Simulation summary

compound & symmetry & system & method & computed largest spacing between adjacent energy levels near the Fermi level [eV] & computed gap between the highest occupied and lowest unoccupied levels [eV] \\
\hline
In3Ga3P4As2 & Pmm2, #25 & neutral In-site vacancy (next to 2 As and 2 P), 24-atom cell & HSE06 & 0.438 & 0.000 \\